Simulation summary

Within vdW-DF-C09, a (010) film of CdMgTe<sub>3</sub>Zn (roughly 9 angstroms thick, using the ordered phase's crystallographic axes) is found to have a calculated bandgap energy of 2.12 eV.
The (001) surface of LaCoC [P21/c] (11.1 Å film) was studied in HSE12s+SOC (remark: doubtful), where its calculated bandgap energy equals 0.27 eV.
Within r2SCAN, CaHfSb2 [R-3m] is found to have a calculated bandgap energy of 0.00 eV.
The (010) face of MgPPd<sub>3</sub> [P2<sub>1</sub>/m, No. 11] (film 3.9 angstroms in thickness) was studied in r2SCAN, where its calculated bandgap energy equals 0.00 eV.
Within r2SCAN, AlCo<sub>2</sub>Fe<sub>2</sub> [R-3m, No. 166] is found to have a calculated bandgap energy of 0.00 eV.
Within DD-RSH-CAM, scheelite-type O<sub>4</sub>SiZr is found to have a calculated bandgap energy of 7.33 eV. Experimentally, O4SiZr (body-centred tetragonal, I41/amd) has a band gap of 6.5 eV (approximate).
MoNb<sub>2</sub>W<sub>2</sub> [Fmm2, No. 42] was studied in LDA, where its calculated bandgap energy equals 0.00 eV.
Within PBEsol+DMFT, the (10-10) face of Rh<sub>3</sub>SiY<sub>2</sub> [P6<sub>3</sub>/mmc, No. 194] (film 4.7 angstroms in thickness) is found to have a calculated bandgap energy of 0.00 eV.
Within HSE03, Al<sub>4</sub>Co<sub>2</sub>CuRu [I4/mmm, No. 139] is found to have a calculated bandgap energy of 0.00 eV.
Within HSE06, the (11-20) face of Mo<sub>2</sub>P<sub>4</sub>TaW [P3m1, No. 156] (film 6.4 angstroms in thickness) is found to have a calculated bandgap energy of 0.00 eV.
Within PBEsol, the (100) surface of Ta5Au [Cmmm] (6.9 Å film) is found to have a calculated bandgap energy of 0.00 eV.
Au<sub>2</sub>CuTe<sub>4</sub> [C2/m, No. 12] was studied in HSE06, where its calculated bandgap energy equals 0.00 eV.